According to r2SCAN with independent particles and HSE06's gap, at long wavelengths, CaTiGeO5 [P21/c] has a long-wavelength birefringence in the independent-particle approximation of 0.138 and a zero-frequency IPA refractive index n(0) of 1.97. According to r2SCAN with independent particles and HSE06's gap, at long wavelengths, monoclinic TiNbSbO6 [C2, monoclinic] has a long-wavelength birefringence in the independent-particle approximation of 0.085 and a zero-frequency IPA refractive index n(0) of 2.36. According to r2SCAN+rVV10 with independent particles and r2SCAN+rVV10's gap, at long wavelengths, CdSnP2 chalcopyrite has a long-wavelength birefringence in the independent-particle approximation of 0.024 and a zero-frequency IPA refractive index n(0) of 3.31. In the lab, CdSnP2 (I-42d) shows a refractive index of 3.1 (chalcopyrite, at 1600 nm). At the r2SCAN with independent particles and HSE06's gap, at long wavelengths level, rhombohedral Mg2P2Se6 [R-3, rhombohedral] shows a long-wavelength birefringence in the independent-particle approximation of 0.363 and a zero-frequency IPA refractive index n(0) of 2.44. At the r2SCAN+rVV10 with independent particles and HSE06's gap, at long wavelengths level, tetragonal BaS3 [P-42_1m, tetragonal] shows a long-wavelength birefringence in the independent-particle approximation of 0.137 and a zero-frequency IPA refractive index n(0) of 2.39. According to r2SCAN+rVV10 with independent particles and G0W0's gap, at long wavelengths, NaBaSb [P-62m] has a long-wavelength birefringence in the independent-particle approximation of 0.016 and a zero-frequency IPA refractive index n(0) of 2.77. According to r2SCAN with independent particles and HSE06's gap, at long wavelengths, TaO(PO4) [Pnma] has a long-wavelength birefringence in the independent-particle approximation of 0.051 and a zero-frequency IPA refractive index n(0) of 1.79. According to r2SCAN+rVV10 with independent particles and HSE06's gap, at long wavelengths, monoclinic Cs2Ag3Br7 [Pm, monoclinic] has a long-wavelength birefringence in the independent-particle approximation of 0.507 and a zero-frequency IPA refractive index n(0) of 2.05. According to r2SCAN with independent particles and HSE06's gap, at long wavelengths, monoclinic Ti2SnO5 [P2_1/c, monoclinic] has a long-wavelength birefringence in the independent-particle approximation of 0.036 and a zero-frequency IPA refractive index n(0) of 2.40. According to r2SCAN+rVV10 with independent particles and HSE06's gap, at long wavelengths, orthorhombic BaAg2GeSe4 [I222, orthorhombic] has a long-wavelength birefringence in the independent-particle approximation of 0.188 and a zero-frequency IPA refractive index n(0) of 2.64. According to r2SCAN with independent particles and G0W0's gap, at long wavelengths, hexagonal Ge2TeSe [P6_3mc, hexagonal] has a long-wavelength birefringence in the independent-particle approximation of 0.948 and a zero-frequency IPA refractive index n(0) of 4.31. At the r2SCAN+rVV10 with independent particles and HSE06's gap, at long wavelengths level, orthorhombic SnSe [Cmc2_1, orthorhombic] shows a long-wavelength birefringence in the independent-particle approximation of 0.363 and a zero-frequency IPA refractive index n(0) of 3.90. When SnSe (orthorhombic distorted rock salt, Pnma) is measured, the refractive index is 3.9 (300 K).